Computed values

compound & theory & formation energy referenced to the atom in crystalline Si [eV] & reaction energy ΔE for the diffusion step [eV] \\
\hline
Si diffusion at the SiO₂/Si(001) interface via the O–Si⁴⁺–O path (model A, hop around site 7, ∠Si–O–Si = 131° and 134°) & PET-MAD (a learned potential) & 4.91 & -1.47 \\